amorphous SiO2 with 4.1 OH per nm², reaction C4H11O2Si* + H* → C4H10 + H2O2Si* at a full inhibitor layer of butyltrihydroxysilane (bound by Si(nBu)(OH)3 + H* → SiC4H11O2* + H2O; 2.8 per nm²), 1.45 nm² cell; r2SCAN+rVV10 (remark: one patch of a glass that a learned potential made; the slab has a lower form); H-C distance at the transition state (a bond that the reaction forms) 1.33 Å; Si-C distance at the transition state (a bond that the reaction breaks) 2.05 Å; O-H distance at the transition state (a bond that the reaction breaks) 1.31 Å; lower bound on the transition state's imaginary frequency 1047 cm-1
amorphous HfO₂ with 6.7 OH per 100 Å² of surface, reaction O-H* + HfCp(NMe2)3 → O-Hf(NMe2)3* + CpH (HfCp(NMe2)3 = (cyclopentadienyl)tris(dimethylamido)hafnium), surface cell area 1.19 nm²; r2SCAN+rVV10 (remark: crowded by its periodic images; one patch of a glass that a learned potential made; other bonds change too); H-C distance at the transition state (a bond that the reaction forms) 1.30 Å; Hf-O distance at the transition state (a bond that the reaction forms) 1.91 Å; O-H distance at the transition state (a bond that the reaction breaks) 1.34 Å; lower bound on the transition state's imaginary frequency 703 cm-1